Calculated properties

LDA (VWN) predicts that Ti7Te (Fm-3m) (at 6 GPa) has a theoretical band gap of 0.00 eV.

HISS gives Sn3HfSSe7 (Cm) (+0.5% uniaxial strain along [010]) a theoretical smallest direct gap of 1.197 eV.

PBEsol predicts that intermetallic TaNi5 (F-43m) has a volume of 11.4 Å³/atom.

rVV10 predicts that the lithium thallium oxide LiTlO (P63mc) has a mean electron effective mass of 0.30 m_e.

CHGNet 0.3.0 (machine-learned potential) gives Heusler LuNi2Sn (Fm-3m) an elastic constant C11 of 141.5 GPa, an elastic constant C12 of 128.7 GPa and an elastic constant C44 of -52.14 GPa.

DD-r2SCANH predicts that C7H6ClNO2 (P-1) (at 1.5 GPa) has a theoretical smallest direct gap of 6.106 eV.

SevenNet-0+D3(BJ) (machine-learned potential) gives SnGeSSe3 (P3m1) (+1.6% biaxial strain in the (0001) plane) a volume of 23.9 Å³/atom.

r2SCAN+D3(BJ) gives C8H12N4 (P-1) (at 0.5 GPa) a longest distance from C to its first shell of neighbours of 1.530 Å and a change in volume of -4.568 %.

r2SCAN predicts that the barium niobium fluoride BaNbF6 (Fm-3m) has a density of 2.998 g/cm³, a mean distance to the nearest neighbour of 2.057 Å, a lattice constant a of 9.137 Å and a mean distance from the Ba site to its 6 nearest neighbours of 2.587 Å.

r2SCAN+rVV10 predicts that the molybdenum zirconium tin selenide MoZrSnSe6 (P312) has a density of 5.880 g/cm³, a mean distance to the nearest neighbour of 2.596 Å, a lattice constant a of 6.569 Å, a lattice constant c of 5.892 Å and a mean distance from the Mo site to its 6 nearest neighbours of 2.559 Å.

HSE06 gives Ag2HfSe3 (C2/m) a theoretical band gap of 1.59 eV.

HSE06 gives SbBSe (R-3m) (+4.5% biaxial strain in the (0001) plane, other dimensions held) a theoretical band gap of 0.00 eV.